{"compound": "Hf2CrMn3", "space_group": "R-3m, No. 166", "system": "neutral missing chromium atom, 24-atom supercell", "method": "PBEsol", "average displacement of first-nearest-neighbor atoms away from the defect site [Å]": -0.048, "largest displacement of a host atom [Å]": 0.072}
{"compound": "Ta3Cr8Ga", "space_group": "P3m1, No. 156", "system": "neutral missing chromium atom (site 2 of 4), 36-atom supercell", "method": "r²SCAN", "average displacement of first-nearest-neighbor atoms away from the defect site [Å]": -0.100, "largest displacement of a host atom [Å]": 0.110}
{"compound": "Hf3Zr2CN4", "space_group": "R3m, No. 160", "system": "neutral missing hafnium atom (site 2 of 3), 30-atom supercell", "method": "r²SCAN", "average displacement of first-nearest-neighbor atoms away from the defect site [Å]": 0.112, "largest displacement of a host atom [Å]": 0.130}
{"compound": "ZnTiNb2O8", "space_group": "P2", "system": "neutral O vacancy (site 2 of 4), 24-atom cell", "method": "r²SCAN", "average displacement of first-nearest-neighbor atoms away from the defect site [Å]": 0.213, "largest displacement of a host atom [Å]": 0.244}